DFT results

## La₂AgZn₃Al₄ in P4̄m2
r2SCAN results
elastic stiffness constant C11: 141 GPa
elastic stiffness constant C12: 33.8 GPa
elastic stiffness constant C13: 59.4 GPa
elastic stiffness constant C33: 123 GPa
elastic stiffness constant C44: 60.3 GPa
elastic stiffness constant C66: 46.5 GPa